Calculated properties

crystal & case & method & remark & result \\
\hline
Mo(110) (clean surface) & reaction Ru(tmm)(CO)3 → Ru(tmm)(CO)2* + CO* (Ru(tmm)(CO)3 = tricarbonyl(trimethylenemethane)ruthenium) at a full inhibitor layer of bis(dimethylamino)dimethylsilane (bound by SiMe2(NMe2)2 → SiC6H17N2* + ½ H2; 2.0 per nm²), less one molecule per cell,, 10 Pa gas pressure, 1.54 nm² cell & transition-state theory on rev-vdW-DF2//r²SCAN+rVV10 & not checked against measurements; an unconfirmed saddle; the inhibitors move aside, over an unknown barrier; the product can fall back, so it assumes a further step that takes 1 s; with estimated vibrations & log10 of the site-normalized net reaction rate in s⁻¹ at 150 °C, with competing channels neglected -5.0; log10 of the site-normalized net reaction rate in s⁻¹ at 250 °C, with competing channels neglected -4.0; log10 of the site-normalized net reaction rate in s⁻¹ at 350 °C, with competing channels neglected -3.3 \\
a-TiO$_2$ slab with 4.1 surface OH per nm² & reaction O-H* + Hf(NMe2)4 → O-Hf(NMe2)3* + HNMe2 (Hf(NMe2)4 = tetrakis(dimethylamido)hafnium) at a full inhibitor layer of pyridine (bound by pyridine + H* → C5H6N*; 1.4 per nm²), less one molecule per cell,, 10 Pa gas pressure, 1.46 nm² cell & transition-state theory on HSE06-D3(BJ)//r²SCAN+rVV10 & not checked against measurements; from a constrained structure, not a true saddle; one patch of a glass that a learned potential made; with estimated vibrations & log10 of the site-normalized net reaction rate in s⁻¹ at 150 °C, with competing channels neglected 4.1; log10 of the site-normalized net reaction rate in s⁻¹ at 250 °C, with competing channels neglected 4.1; log10 of the site-normalized net reaction rate in s⁻¹ at 350 °C, with competing channels neglected 4.0 \\
a-HfO$_2$ slab with 6.7 surface OH per nm² & reaction [C5H7O2]* + Ru(tmm)(CO)3 → [C5H7O2]Ru(tmm)(CO)2* + CO (Ru(tmm)(CO)3 = tricarbonyl(trimethylenemethane)ruthenium) at a full inhibitor layer of acetylacetone (enol) (bound by Hacac + OH* → C5H7O2* + H2O; 3.3 per nm²), 10 Pa gas pressure, 1.19 nm² cell & transition-state theory on HSE06-D3(BJ)//r²SCAN+rVV10 & not checked against measurements; one patch of a glass that a learned potential made; with estimated vibrations & log10 of the site-normalized net reaction rate in s⁻¹ at 150 °C, with competing channels neglected -21.6; log10 of the site-normalized net reaction rate in s⁻¹ at 250 °C, with competing channels neglected -17.6; log10 of the site-normalized net reaction rate in s⁻¹ at 350 °C, with competing channels neglected -14.8 \\
bare Ru(0001) & reaction C7H5O* + H2O → benzaldehyde + OH* at a full inhibitor layer of benzaldehyde (bound by benzaldehyde → C7H5O* + ½ H2; 2.5 per nm²), 1.57 nm² cell, gas at 10 Pa & transition-state theory on r²SCAN+rVV10 & this method missed its lab check on layers' densities and losses; includes a rearrangement of the surface; the loss may only thin the layer; with estimated vibrations & log10 of the site-normalized net reaction rate in s⁻¹ at 150 °C, with competing channels neglected -25.4; log10 of the site-normalized net reaction rate in s⁻¹ at 250 °C, with competing channels neglected -19.1; log10 of the site-normalized net reaction rate in s⁻¹ at 350 °C, with competing channels neglected -14.8; log10 of the site-normalized net reaction rate in s⁻¹ at 450 °C, with competing channels neglected -11.8 \\
a-Ta$_2$O$_5$ slab with 4.7 surface OH per nm² & reaction MoCl5 → MoCl4* + Cl* at a full inhibitor layer of aniline (bound by aniline + OH* → C6H6N* + H2O; 3.9 per nm²), 10 Pa gas pressure, 1.27 nm² cell & transition-state theory on optB88-vdW//r²SCAN+rVV10 & not checked against measurements; from a constrained structure, not a true saddle; its electronic state is in doubt; one patch of a glass that a learned potential made; other bonds change too; the adsorbed precursor is ionized, so this holds only at about one per cell; the constraint may raise the top; the product can fall back, so it assumes a further step that takes 1 s; the slab has a lower form; with estimated vibrations & log10 of the site-normalized net reaction rate in s⁻¹ at 250 °C, with competing channels neglected -17.2; log10 of the site-normalized net reaction rate in s⁻¹ at 400 °C, with competing channels neglected -16.3; log10 of the site-normalized net reaction rate in s⁻¹ at 550 °C, with competing channels neglected -15.7 \\
a-Si$_3$N$_4$ with 4.3 NH$_2$/nm² and 4.3 NH/nm² & reaction N-H* + SiMe3Cl → N-SiMe3* + HCl (SiMe3Cl = chlorotrimethylsilane), 10 Pa gas pressure, 1.16 nm² cell & transition-state theory on optB88-vdW//r²SCAN+rVV10 & r2SCAN+rVV10 missed its lab check on sticking probabilities; its edge-sharing tetrahedra may be unusually reactive; one patch of a glass that a learned potential made; the adsorbed by-product has given its proton to another atom; the slab has a lower form & log10 of the site-normalized net reaction rate in s⁻¹ at 150 °C, with competing channels neglected -5.7; log10 of the site-normalized net reaction rate in s⁻¹ at 250 °C, with competing channels neglected -4.9; log10 of the site-normalized net reaction rate in s⁻¹ at 350 °C, with competing channels neglected -4.4; log10 of the site-normalized net reaction rate in s⁻¹ at 450 °C, with competing channels neglected -4.0 \\
bare TiN(100) & reaction [C5H7O2]* + Ru(C6H6)(chd) → [C5H7O2]Ru(C6H6)* + chd (Ru(C6H6)(chd) = (benzene)(1,3-cyclohexadiene)ruthenium) at a full inhibitor layer of acetylacetone (enol) (bound by Hacac → C5H7O2* + ½ H2; 3.4 per nm²), less one molecule per cell,, 1.78 nm² cell, gas at 10 Pa & transition-state theory on rev-vdW-DF2//r²SCAN+rVV10 & not checked against measurements; a higher saddle may lie on the way; a spectator ligand has slipped on or left its metal; from a constrained structure, not a true saddle; its electronic state is in doubt; the separated products may be too high; with estimated vibrations & log10 of the site-normalized net reaction rate in s⁻¹ at 150 °C, with competing channels neglected -33.7; log10 of the site-normalized net reaction rate in s⁻¹ at 250 °C, with competing channels neglected -27.4; log10 of the site-normalized net reaction rate in s⁻¹ at 350 °C, with competing channels neglected -23.2 \\
W(110) (clean surface) & reaction Si(nPr)(OMe)3 → Si(nPr)(OMe)2* + OMe* (Si(nPr)(OMe)3 = trimethoxy(propyl)silane), 10 Pa gas pressure, 1.13 nm² cell & transition-state theory on r²SCAN+rVV10 & this method missed its lab check on sticking probabilities; the adsorbed molecule has a nearly broken bond & log10 of the site-normalized net reaction rate in s⁻¹ at 150 °C, with competing channels neglected 4.3; log10 of the site-normalized net reaction rate in s⁻¹ at 250 °C, with competing channels neglected 4.3; log10 of the site-normalized net reaction rate in s⁻¹ at 350 °C, with competing channels neglected 4.2; log10 of the site-normalized net reaction rate in s⁻¹ at 450 °C, with competing channels neglected 4.0 \\
Cu(111) (clean surface) & reaction RuO4 → RuO3* + O*, 10 Pa gas pressure, 0.88 nm² cell & transition-state theory on optB88-vdW//r²SCAN+rVV10 & r2SCAN+rVV10 missed its lab check on sticking probabilities; a higher saddle may lie on the way; the product can fall back, so it assumes a further step that takes 1 s & log10 of the site-normalized net reaction rate in s⁻¹ at 150 °C, with competing channels neglected -4.2; log10 of the site-normalized net reaction rate in s⁻¹ at 250 °C, with competing channels neglected -3.3; log10 of the site-normalized net reaction rate in s⁻¹ at 350 °C, with competing channels neglected -2.7; log10 of the site-normalized net reaction rate in s⁻¹ at 450 °C, with competing channels neglected -2.2 \\
a-SiO$_2$ slab with 4.1 surface OH per nm² & reaction C6H15OSi* + H* → C6H16OSi at a full inhibitor layer of (tert-butyl)(dimethylamino)dimethylsilane (bound by SiMe2(tBu)(NMe2) + H* → SiC6H15* + C2H7N; 2.1 per nm²), 1.45 nm² supercell & transition-state theory on rev-vdW-DF2//r²SCAN+rVV10 & r2SCAN+rVV10 missed its lab check on layers' densities and losses; one patch of a glass that a learned potential made; the adsorbed product is no minimum; the loss may only thin the layer; the products lie above the transition state; the slab has a lower form & log10 of the site-normalized net reaction rate in s⁻¹ at 150 °C, with competing channels neglected -5.1; log10 of the site-normalized net reaction rate in s⁻¹ at 250 °C, with competing channels neglected -0.4; log10 of the site-normalized net reaction rate in s⁻¹ at 350 °C, with competing channels neglected 2.7; log10 of the site-normalized net reaction rate in s⁻¹ at 450 °C, with competing channels neglected 4.5 \\
bare C54-TiSi2(001) & reaction [C6H6N]* + Ru(tmm)(CO)3 → [C6H6N]Ru(tmm)(CO)2* + CO (Ru(tmm)(CO)3 = tricarbonyl(trimethylenemethane)ruthenium) at a full inhibitor layer of aniline (bound by aniline → C6H6N* + H*; 4.5 per nm²), 1.57 nm² cell, gas at 10 Pa & transition-state theory on r²SCAN+rVV10 & not checked against measurements; from a constrained structure, not a true saddle; the final products' energy is unknown; the slab has a lower form; with estimated vibrations & log10 of the site-normalized net reaction rate in s⁻¹ at 150 °C, with competing channels neglected -74.2; log10 of the site-normalized net reaction rate in s⁻¹ at 250 °C, with competing channels neglected -60.5; log10 of the site-normalized net reaction rate in s⁻¹ at 350 °C, with competing channels neglected -51.1 \\
OH-covered Cu$_2$O(100) (5.6 bridging OH per nm²), a model for native Cu oxide & reaction O-H* + MoCl5 → O-MoCl4* + HCl at a full inhibitor layer of bis(dimethylamino)dimethylsilane (bound by SiMe2(NMe2)2 + H* → SiC4H12N* + C2H7N; 1.4 per nm²), less one molecule per cell,, 10 Pa gas pressure, 1.43 nm² cell & transition-state theory on rev-vdW-DF2//r²SCAN+rVV10 & not checked against measurements; with estimated vibrations & log10 of the site-normalized net reaction rate in s⁻¹ at 250 °C, with competing channels neglected 4.1; log10 of the site-normalized net reaction rate in s⁻¹ at 400 °C, with competing channels neglected 4.1; log10 of the site-normalized net reaction rate in s⁻¹ at 550 °C, with competing channels neglected 4.0 \\